First-principles data

With rev-vdW-DF2, we obtain for GaAlP$_2$ (P$\bar{4}$m2, tetragonal) (-1.5% [100] uniaxial strain) an energy relative to the unstrained cell of 1.744 meV/atom and a uniaxial stress, positive in tension of -1.965 GPa.

With PET-MAD-S 1.6 (machine-learned potential), we obtain for SbAl$_5$P$_3$As$_3$ (Cm, monoclinic) (remark: without LO-TO splitting) a top optical phonon of 460 cm⁻¹.

Calculations on InGa$_2$Al$_2$Sb$_5$ (Cm, monoclinic) with DFT (r2SCAN) yield a density of 5.021 g/cm³, a mean distance to the nearest neighbour of 2.680 Å, a lattice constant a of 14.61 Å, a lattice constant b of 4.412 Å, a lattice constant c of 10.81 Å and a β of the conventional cell of 119.4 °.

With DFT-LDA, we obtain for Ti2SSe2Te (P3m1) (+1.5% biaxial strain in the (0001) plane) a calculated band gap of 0.00 eV.

Calculations on MgZn$_3$O$_4$ (Amm2, orthorhombic) (-2% [010] uniaxial strain) with DFT (PBE) yield a longest distance from Zn to its first shell of neighbours of 2.047 Å and a mean transverse strain of 0.580 %.

Calculations on BaFe$_2$PbO$_6$ (P4/mmm, tetragonal) (-2.4% (001) biaxial strain, out-of-plane dimension fixed) with DFT (PBEsol) yield a calculated band gap of 0.00 eV.

Calculations on InB$_2$N$_2$P (Cm, monoclinic) with DFT (r2SCAN) (remark: doubtful) yield a hole mass (harmonic mean over directions) of 0.543 m_e.

With RPBE, we obtain for MgCdO2 (P4/mmm) (remark: doubtful: it includes the strain energy of another functional's geometry) an energy of formation of -1.56 eV per atom.

Calculations on Ru$_6$Ir (P$\bar{3}$m1, trigonal) (at 6 gigapascals) with DFT (r2SCAN) yield a calculated band gap of 0.00 eV.

With SCAN, we obtain for antiperovskite Y$_3$TlC an energy of formation of -0.75 eV per atom.

With DFT (PBE), we obtain for Co$_2$Ag$_2$AlAs (P3m1, trigonal) (+4.5% axial strain along [0001] at fixed cross-section) (remark: doubtful) a largest spin moment on one atom of 0.000 μB.

Calculations on CoAgCu$_6$ (P4/mmm, tetragonal) ((001) plane strained biaxially by -1%) with DFT (PBE) yield a volume of 12.5 Å³ per atom.

With DFT (PBE), we obtain for LaPb2TaO6 (C2/m) (+2.4% biaxial strain in the (001) plane, other dimensions held) a calculated smallest direct gap of 2.068 eV.

With SCAN, we obtain for TiPtNi$_2$Si$_4$ (Pm, monoclinic) a calculated band gap of 0.00 eV.

Calculations on ZrPtS4 (C2/m) with rVV10 yield a hole mass (harmonic mean over directions) of 0.852 m_e.

With DFT (PBEsol), we obtain for Pb$_6$S$_5$Te (P3m1, trigonal) a density of 6.389 g/cm³, a mean distance to the nearest neighbour of 2.903 Å, a lattice constant a of 5.079 Å, a lattice constant c of 17.82 Å and a mean distance from the Pb site to its 4 nearest neighbours of 2.926 Å.

Calculations on BeNiO$_2$ (P3m1, trigonal) with SevenNet-0 (machine-learned potential) yield a volume of 9.2 Å³ per atom.

With DFT-LDA, we obtain for a free-standing 2D crystal of CeTe$_3$ (remark: doubtful) a net moment of 0.17 μB per atom.

With DFT (r2SCAN), we obtain for Li$_2$Ni$_2$TeO$_6$ (C2/m, monoclinic) a net moment of 0.00 μB per atom.

Calculations on Fe2PtNi9 (P4/mmm) (+2% uniaxial strain along [100], other dimensions held) with DFT-LDA yield a density of states within about 0.4 eV of the Fermi level of 1.153 states/eV per atom, a spin polarisation near the Fermi level of -51.99 % and a largest spin moment on one atom of 2.800 μB.

Calculations on MgHgZnO3 (Cm) (at 8 GPa) with RPBE yield a volume of 13.5 Å³ per atom.

With DFT (PBE), we obtain for Mg$_2$SnSiN$_4$ (Pc, monoclinic) a density of 4.176 g/cm³, a mean distance to the nearest neighbour of 1.917 Å, a lattice constant a of 5.286 Å, a lattice constant b of 6.772 Å, a lattice constant c of 5.587 Å and a β of the conventional cell of 90.00 °.

Calculations on La$_4$N$_3$F$_3$ (P2/m, monoclinic) ((001) plane strained biaxially by -1.5%) with DFT (r2SCAN) (remark: doubtful) yield a hole mass (harmonic mean over directions) of 1.530 m_e.

With PW91, we obtain for YSc$_2$InN$_4$ (Cmme, orthorhombic) (remark: doubtful: it includes the strain energy of another functional's geometry) an energy of formation of -1.55 eV per atom.